crystal & system & theory & remark & transition level above valence band of bixbyite In2O3 (+2/+1) [eV] \\
\hline
near-interface Al_In defect in a-Al2O3/In2O3(001) (bixbyite) & distance to interface 1: 1.1 Å, bixbyite In2O3 side & HSE & one site in one model; involves a charge at which the stack's own anions bond to each other; this method missed its lab check & 0.77 \\